DFT results

Crystal & Symmetry & Case & Theory & Remark & Result \\
\hline
LaNiIn & P31m & - & DFT-PBEsol & - & density of states within about 0.4 eV of the Fermi energy 0.718 states/eV per atom \\
Ni$_3$Au$_5$ intermetallic & No. 65 & $\mathrm{Pd_{Ni}}$ defect (next to 8 Au and 4 Ni), 1 of 12 replaced & DFT-r2SCAN & - & density of states within about 0.4 eV of the Fermi energy 0.781 states/eV per atom; spin polarization ratio near the Fermi energy -60.21 %; maximum local spin moment 0.743 Bohr magnetons \\
hafnium niobium vanadium nitride HfNb$_2$V$_3$N$_6$ & No. 156 & $\mathrm{Vac_{Hf}}$ (q = 0) defect, 48 atoms/cell & r²SCAN+SOC & - & density of states within about 0.4 eV of the Fermi energy 0.356 states/eV per atom \\
MoRu10Co & R-3 & - & DFT-r2SCAN & - & density of states within about 0.4 eV of the Fermi energy 1.073 states/eV per atom \\
Ta$_2$PdAl$_3$ intermetallic & No. 194 & - & DFT-r2SCAN & - & density of states within about 0.4 eV of the Fermi energy 0.365 states/eV per atom \\
Heusler Co$_2$FeGe & - & $\mathrm{Ni_{Fe}}$ defect, dopant: Ni, 12.5% & DFT-PBEsol & - & density of states within about 0.4 eV of the Fermi energy 0.959 states/eV per atom; spin polarization ratio near the Fermi energy -56.03 %; net spin magnetic moment per cell 38.9 Bohr magnetons; maximum local spin moment 2.853 Bohr magnetons \\
V$_2$Mo intermetallic & No. 227 & $\mathrm{Vac_{Mo}}$ (q = 0) defect, 24 atoms/cell & DFT (LDA) & - & density of states within about 0.4 eV of the Fermi energy 1.154 states/eV per atom \\
AsS$_2$Sc$_4$Si & No. 10 & $\mathrm{As_{S}}$ (q = 0) defect (site 2 of 2), 32 atoms/cell & HISS & - & density of states within about 0.4 eV of the Fermi energy 0.174 states/eV per atom \\
lanthanum rhodium germanide La$_2$Rh$_3$Ge & No. 194 & $\mathrm{V_{Rh}}$ (q = 0) defect, 36 atoms/cell & DFT-PBEsol & - & density of states within about 0.4 eV of the Fermi energy 0.667 states/eV per atom \\
yttrium hafnium platinum silicide Y$_2$HfPt$_3$Si$_4$ & No. 115 & $\mathrm{Ni_{Pt}}$ defect (8-fold site), 1 of 9 replaced & HISS & - & density of states within about 0.4 eV of the Fermi energy 0.249 states/eV per atom \\
manganese selenide MnSe & No. 166 & $\mathrm{V_{Se}}$ (q = 0) defect (site 1 of 2), 24 atoms/cell & DFT-r2SCAN & not the ground state & density of states within about 0.4 eV of the Fermi energy 0.615 states/eV per atom; spin polarization ratio near the Fermi energy -0.26 %; net spin magnetic moment per cell 52.48 Bohr magnetons; maximum local spin moment 4.311 Bohr magnetons \\
Al$_2$InRh$_8$Sc$_4$Tl & No. 139 & - & DFT-HSE06 & - & density of states within about 0.4 eV of the Fermi energy 0.175 states/eV per atom; enthalpy of mixing ΔH$_{mix}$ from the P4/mmm end members Sc$_2$Rh$_4$InAl and Sc$_2$Rh$_4$TlAl 0.119 meV/atom \\
Mg3YCu8 & Cm & Mn substituting for Cu (site 1 of 4), 1 in 24 & DFT-HSE06 & - & density of states within about 0.4 eV of the Fermi energy 0.381 states/eV per atom; spin polarization ratio near the Fermi energy 0.63 %; net spin magnetic moment per cell 4.711 Bohr magnetons; maximum local spin moment 4.247 Bohr magnetons \\
ScAg$_3$Zn$_2$ intermetallic & No. 194 & $\mathrm{W_{Sc}}$ defect, 1 of 6 replaced & optB88-vdW & - & density of states within about 0.4 eV of the Fermi energy 0.511 states/eV per atom \\
BaMg$_3$Ga$_2$ intermetallic & No. 12 & - & DFT-r2SCAN & - & density of states within about 0.4 eV of the Fermi energy 0.435 states/eV per atom \\
zirconium niobium nitride Zr$_3$Nb$_4$N$_7$ & No. 8 & $\mathrm{V_{N}}$ (q = 0) defect (site 7 of 7), 42 atoms/cell & MS-PBEl & - & density of states within about 0.4 eV of the Fermi energy 0.312 states/eV per atom \\
MgLa$_2$Co$_2$ intermetallic & No. 127 & - & DFT-r2SCAN & - & density of states within about 0.4 eV of the Fermi energy 1.165 states/eV per atom \\
V5Mn6Ga & C2/m & Ta substituting for V (site 2 of 3), 1 in 10 & vdW-DF2 & doubtful & density of states within about 0.4 eV of the Fermi energy 0.716 states/eV per atom; spin polarization ratio near the Fermi energy -41.26 %; net spin magnetic moment per cell 3.647 Bohr magnetons; maximum local spin moment 0.939 Bohr magnetons \\
tungsten titanium iridium oxide WTiIr$_2$O$_8$ & No. 35 & $\mathrm{V_{O}}$ (q = 0) defect (site 2 of 4), 24 atoms/cell & DFT-r2SCAN & - & density of states within about 0.4 eV of the Fermi energy 0.102 states/eV per atom \\
4H(a)-Se$_2$Ta & - & - & LDA (VWN) & - & density of states within about 0.4 eV of the Fermi energy 0.682 states/eV per atom \\
NbZn2Ga & P4/mmm & neutral Ga-on-Nb antisite, 32-atom cell & optB88-vdW & - & density of states within about 0.4 eV of the Fermi energy 0.237 states/eV per atom \\
CuAl$_7$ intermetallic & No. 225 & $\mathrm{Ag_{Cu}}$ defect, dopant: Ag, 25% & DFT-r2SCAN & doubtful: the k-mesh, or the interpolation on it, may be too coarse & density of states within about 0.4 eV of the Fermi energy 0.328 states/eV per atom \\
CaSc$_2$Cu$_9$ intermetallic & No. 12 & $\mathrm{Cu_{Sc}}$ (q = 0) defect, 36 atoms/cell & DFT-HSE06 & doubtful: the k-mesh, or the interpolation on it, may be too coarse & density of states within about 0.4 eV of the Fermi energy 0.425 states/eV per atom \\
V$_2$CrMn intermetallic & No. 225 & - & MS-PBEl & - & density of states within about 0.4 eV of the Fermi energy 0.651 states/eV per atom \\
PPd$_8$Si$_2$ & No. 2 & $\mathrm{C_{i}}$ (q = 0) defect, 33 atoms/cell & r²SCAN+SOC & - & density of states within about 0.4 eV of the Fermi energy 0.300 states/eV per atom \\
calcium platinum zinc silicide Ca$_2$Pt$_3$ZnSi$_4$ & No. 21 & $\mathrm{Sb_{Si}}$ defect (site 1 of 3), 1 of 12 replaced & DFT-r2SCAN & - & density of states within about 0.4 eV of the Fermi energy 0.363 states/eV per atom \\
cobalt telluride CoTe & No. 129 & $\mathrm{Ga_{Co}}$ defect, 1 of 16 replaced & r²SCAN+rVV10 & - & density of states within about 0.4 eV of the Fermi energy 0.852 states/eV per atom \\
B$_2$CLa & No. 166 & $\mathrm{V_{La}}$ (q = 0) defect (3-fold site), 48 atoms/cell & DFT-r2SCAN & - & density of states within about 0.4 eV of the Fermi energy 0.282 states/eV per atom \\
LuPt2Si2 & P4/nmm & neutral Pt vacancy (5-fold site), 30-atom cell & GAM & - & density of states within about 0.4 eV of the Fermi energy 0.471 states/eV per atom \\
strontium rhodium cobalt silicide Sr$_2$RhCoSi$_2$ & No. 115 & $\mathrm{Pb_{Si}}$ defect, dopant: Pb, 12.5% & DFT-PBEsol & - & density of states within about 0.4 eV of the Fermi energy 0.583 states/eV per atom \\
niobium sulfide NbS$_2$ & No. 187 & $\mathrm{As_{S}}$ defect (site 3 of 4), 1 of 24 replaced & optPBE-vdW & - & density of states within about 0.4 eV of the Fermi energy 0.741 states/eV per atom \\
PbAgBi intermetallic & No. 36 & - & WC & - & density of states within about 0.4 eV of the Fermi energy 0.347 states/eV per atom \\